Within r²SCAN+rVV10 with PBEsol's Born charges and ε∞, MgO:Be (rock salt, 2 Be_Mg in 16 f.u.) (one quasi-random cell, (111) film at +1% biaxial strain, space group P1, pseudocubic axes a ≤ b ≤ c, single domain at 0 K and fixed strain) (remark: this method missed its lab check; r2SCAN+rVV10 misses the rise in permittivity seen in real (Be,Mg)O films) is found to have an avg. static dielectric constant κ of 9.97, an out-of-plane static dielectric constant of 9.77, a static κ along the a axis of 9.66, a static permittivity εb of 9.69 and a static relative permittivity along the c axis of 10.6. the aqueous oxidation of the Si-H bond of Si(OSiH3)2(SiH3)-H (a cluster model of silicon's native oxide) by HO2⁻ (3 further explicit waters, etchant at 1 mol/L, multistep oxidation) was studied in PBE0-D3(BJ)/SMD//B3LYP-D4 (remark: this method missed its lab check; no saddle was found, so a constrained structure stands in for it; in ωB97M-V/SMD it lies below a neighboring minimum, so is no barrier from that side), where its ΔG of TS1 for Si-O bond formation at 25 °C with respect to the separate reactants equals 23.2 kJ/mol. gaseous RhBr(CO)⁺ (cation of: bromo(carbonyl)rhodium) was studied in ωB97M-V//ωB97X-D3(BJ), where its ground-state spin multiplicity (2S + 1) equals 2. The reaction C2H4(g) → C2H4* (addition to dangling bonds; one C atom bonds to each site) at neighbouring atoms of two dimers in one row (bare Si and bare Si) on clean Si(001) 2×1 (2.36 nm² surface cell) was studied in transition-state theory on rev-vdW-DF2//r²SCAN+rVV10 (remark: r2SCAN+rVV10 missed its lab check on barriers; a state with two lone dangling bonds may have a lower, spin-polarized form), where its log10 k (s⁻¹) for barrier crossing from the adsorbed state, 1000 °C equals 12.1. Within r²SCAN+rVV10, SiH3Cl on H-terminated Si0.5Ge0.5(100)-(2×1), with one H per dimer atom (non-dissociative adsorption, θ = 0.82 nm⁻²) (remark: one random arrangement of the alloy) is found to have a shortest non-bonded adsorbate Si to surface H distance of 2.77 Å, a largest change in d(Si–H) from the free to the adsorbed molecule of 0.005 Å and a largest change in d(Si–Cl) from the free to the adsorbed molecule of 0.005 Å. Within rev-vdW-DF2, Rh(acac)3 adsorbed on Si-terminated MnP-type RhSi(011) (axes b < a < c) (acac: acetylacetonate) (remark: this method missed its lab check on binding energies) is found to have a G_ads (harmonic), 10 Pa, 200 °C of -0.03 eV, a G_ads (harmonic), 10 Pa, 300 °C of 0.32 eV and a G_ads (harmonic), 10 Pa, 400 °C of 0.67 eV. Within ωB97M-V with measured sublimation enthalpies and rev-vdW-DF2's formation energy of the solid, the reaction 7/6 [Al(N(CH3)2)3]2(g) + TiCl4(g) → TiAl(s) + 4/3 AlCl3(g) + 7/2 HN(CH3)2(g) + 7/2 CH3NCH2(g) (remark: this method missed its lab check) is found to have a ΔHr at 298 K of 7.24 eV. Within r²SCAN-D4//ωB97X-D3(BJ), the gas-phase ligand exchange AlF3 + Al(CH3)3 → Al(CH3)F2 + Al(CH3)2F (remark: not checked against measurements) is found to have a 298 K reaction enthalpy of -38.3 kJ/mol.